Simulation summary

LaNi2BiSi (I4mm) by DFT (PBE) => density ρ 8.369 g/cm³, mean NN distance 2.542 angstrom, lattice constant a 4.297 angstrom, c-axis lattice parameter 10.60 angstrom, mean Bi-site bond distance (CN = 5) 2.695 angstrom
lead mercury telluride (Pb3Hg2Te5) (C2/m, No. 12), -1.2% biaxial strain in the (100) plane by MACE-MPA-0 (machine-learned potential) => total energy per atom referenced to zero strain 1.665 meV/atom, mean biaxial stress (tension positive) -0.683 GPa